formula; space group; case; theory; remark; result; experiment
CuZn2La2; C2/m, monoclinic; -; DFT (r2SCAN); -; Debye temperature from elastic constants 183.9 K; -
K3Rb3H4Cl2; C2; -; HISS; -; Debye temperature from elastic constants 221.4 K; -
PtIrMnMg; F-43m, cubic; -; DFT (PBEsol); not the ground state; Debye temperature from elastic constants 326.7 K; -
Ni4IrRuSi6; Pmm2, orthorhombic; -; DFT (PBEsol); -; Debye temperature from elastic constants 517.0 K; -
AlGa3Zr4; Pmm2, orthorhombic; -; DFT (r2SCAN); -; Debye temperature from elastic constants 412.2 K; -
AuNb3Ta2; Cmmm, orthorhombic; -; DFT (r2SCAN); -; Debye temperature from elastic constants 278.6 K; -
AgK5O2Te; P4/mmm, tetragonal; -; DFT (r2SCAN); -; Debye temperature from elastic constants 215.7 K; -
AlCoRhMn; F-43m, cubic; -; DFT (PBEsol); -; Debye temperature from elastic constants 514.0 K; -
MnMg3O4; Cmmm, orthorhombic; -; DFT (PBEsol); -; Debye temperature from elastic constants 762.8 K; -
MgVRh2; Fm-3m; -; DFT (PBEsol); -; Debye temperature from elastic constants 305.8 K; -
GaBAs2; P-4m2, tetragonal; -; DFT (r2SCAN); -; Debye temperature from elastic constants 466.1 K; -
CuPdCa; Imma, orthorhombic; -; DFT (PBEsol); -; Debye temperature from elastic constants 315.8 K; -
Ta2Mg4O9; P3c1, trigonal; -; MACE-MPA-0 (machine-learned potential); -; Debye temperature from elastic constants 546.4 K; -
Al8P7As; Fmm2; -; PET-OMAD-S+D3(BJ) (machine-learned potential); -; Debye temperature from elastic constants 485.8 K; -
Hf2ZrTaW4Si4; Amm2; -; DFT (r2SCAN); -; Debye temperature from elastic constants 397.3 K; -
Gd2BaTe3; C2/m, monoclinic; -; PET-OMat-S (machine-learned potential); -; Debye temperature from elastic constants 181.0 K; -
CrNbHf4N6; Amm2, orthorhombic; -; DFT (r2SCAN); -; Debye temperature from elastic constants 514.9 K; -
wurtzite HgS; -; -; rev-vdW-DF2; -; Debye temperature from elastic constants 149.8 K; HgS (phase not stated): Debye temperature 152 K (calorimetric, extrapolated to 0 K)
Mg2HgSSe2; Cmc21; -; DFT-LDA; -; Debye temperature from elastic constants 180.2 K; -
MnCsBr3; Pm-3m, cubic; -; PET-OMat-S (machine-learned potential); -; Debye temperature from elastic constants 186.8 K; -
BiNi3; I4/mmm, tetragonal; -; DFT (r2SCAN); -; Debye temperature from elastic constants 245.9 K; -
Ga2TiZn; P4/mmm, tetragonal; -; DFT (r2SCAN); -; Debye temperature from elastic constants 438.4 K; -
Al4CuNiIr2; Amm2, orthorhombic; -; DFT (PBEsol); -; Debye temperature from elastic constants 414.2 K; -
YGeSi; Cmcm; -; DFT (PBEsol); -; Debye temperature from elastic constants 388.2 K; -
AgCoLa2; R3m, rhombohedral; -; PET-OMat-S (machine-learned potential); -; Debye temperature from elastic constants 169.4 K; -
Co5Zr; Cmmm, orthorhombic; -; EAM (force field); -; Debye temperature from elastic constants 370.1 K; -
AgAuS2; C2/m; -; rev-vdW-DF2; -; Debye temperature from elastic constants 161.2 K; -
Ca2CN2H2; P-3m1, trigonal; keeping the Sr2CN2H2 lattice; AM05; -; Debye temperature from elastic constants 427.7 K; -
YbNbO4; I41/amd; -; DFT (PBEsol); -; Debye temperature from elastic constants 341.1 K; -
VNaO2; P2/c, monoclinic; -; SevenNet-0 (machine-learned potential); -; Debye temperature from elastic constants 529.2 K; -
Ru3Ta; I4/mmm, tetragonal; keeping the TaAl3 lattice; DFT (r2SCAN); -; Debye temperature from elastic constants 372.3 K; -
SnGeSi4N8; I-4, tetragonal; -; DFT (PBEsol); -; "Debye temperature from elastic constants 730.6 K; hole effective mass m_h* harmonically averaged over directions 1.464 m_0"; -